We ran RPBE on a single Cu adatom on Cu(111) with Zr in a quarter of its top layer (remark: not checked against measurements; the added element's arrangement is assumed) and found that its hopping diffusion barrier in the easiest direction is 0.521 eV and its barrier for exchange with a surface atom is 0.514 eV.